Calculated properties

| Formula | Space group | System | Method | Remark | Result |
|---|---|---|---|---|---|
| PbCuPt2O6 | Cmmm, No. 65 | - | MACE-MPA-0 (machine-learned potential) | - | softest optical mode frequency at q = 0 (negative if unstable) 68.65 1/cm |
| Ca2SbTaO6 | R-3, No. 148 | under 6 GPa pressure | PBEsol | - | softest optical mode frequency at q = 0 (negative if unstable) -59.99 1/cm |
| Cu9Se8 | Fm-3m, No. 225 | - | SevenNet-l3i5 (machine-learned potential) | - | softest optical mode frequency at q = 0 (negative if unstable) 15.86 1/cm |
| Fe2GaC | P63/mmc | - | PBEsol | not the ground state | softest optical mode frequency at q = 0 (negative if unstable) 70.27 1/cm |
| Y4Sb3S | Pmm2, No. 25 | - | PET-OMAD-S (machine-learned potential) | - | softest optical mode frequency at q = 0 (negative if unstable) 59.29 1/cm |
| Hg2PoTe | P4/mmm, No. 123 | +2% axial strain in the [110] direction | PBEsol | - | softest optical mode frequency at q = 0 (negative if unstable) 15.39 1/cm |
| C15 ZrMo2 | Fd-3m, No. 227 | - | MACE-MPA-0 (machine-learned potential) | - | softest optical mode frequency at q = 0 (negative if unstable) 109.6 1/cm |
| HfAl2F8 | C2/m, No. 12 | - | PBEsol | - | softest optical mode frequency at q = 0 (negative if unstable) 62.78 1/cm; mean high-frequency relative permittivity 2.666; zero-frequency electronic refractive index (directional average) 1.633 |
| Cd2HgO3 | Imm2, No. 44 | - | PBEsol | - | softest optical mode frequency at q = 0 (negative if unstable) 29.77 1/cm |
| WNi7 | P-6m2, No. 187 | - | MACE-MPA-0 (machine-learned potential) | - | softest optical mode frequency at q = 0 (negative if unstable) 103.5 1/cm |
| ordered Cd0.4Hg0.6Te | R3m, No. 160 | - | PET-MAD-S 1.6+D3(BJ) (machine-learned potential) | - | softest optical mode frequency at q = 0 (negative if unstable) 10.62 1/cm |
| NbTaInC | P-3m1 | - | SevenNet-l3i5 (machine-learned potential) | - | softest optical mode frequency at q = 0 (negative if unstable) 42.08 1/cm |
| P2S2Se | R-3m | - | rev-vdW-DF2 | - | softest optical mode frequency at q = 0 (negative if unstable) -168.0 1/cm |
| C7H6N4S | P-1, No. 2 | under 1.5 GPa pressure | PET-OMat-S+D3(BJ) (machine-learned potential) | - | softest optical mode frequency at q = 0 (negative if unstable) 59.04 1/cm |
| ZrTi2Nb6 | C2/m, No. 12 | - | r2SCAN | - | softest optical mode frequency at q = 0 (negative if unstable) 89.05 1/cm |
| CrSn12 | Im-3, No. 204 | - | r2SCAN | - | softest optical mode frequency at q = 0 (negative if unstable) 37.59 1/cm |
| Mg3PbH2 | Cmcm, No. 63 | - | PBEsol | - | softest optical mode frequency at q = 0 (negative if unstable) 44.36 1/cm |
| Ta2MnIn | P4/mmm, No. 123 | - | PBEsol | - | softest optical mode frequency at q = 0 (negative if unstable) 67.14 1/cm |
| TaNi2Pd | Pmmn, No. 59 | - | PET-OMat-S (machine-learned potential) | - | softest optical mode frequency at q = 0 (negative if unstable) 94.00 1/cm |
| In2Ga2STe5 | Cm | - | PET-OMAD-S (machine-learned potential) | - | softest optical mode frequency at q = 0 (negative if unstable) 21.34 1/cm |
| VFe2Al | Fm-3m, No. 225 | -0.5% (001) biaxial strain | PET-OMat-S (machine-learned potential) | - | softest optical mode frequency at q = 0 (negative if unstable) 237.7 1/cm |
| ordered Hf2In0.5Al0.5 | Cmmm, No. 65 | - | PET-MAD-S 1.6 (machine-learned potential) | - | softest optical mode frequency at q = 0 (negative if unstable) 47.33 1/cm |
| TiTcPtAl | F-43m, No. 216 | - | PBEsol | - | softest optical mode frequency at q = 0 (negative if unstable) 201.2 1/cm |
| Lu4NO3 | Pm-3m, No. 221 | - | PBEsol | - | softest optical mode frequency at q = 0 (negative if unstable) 120.2 1/cm |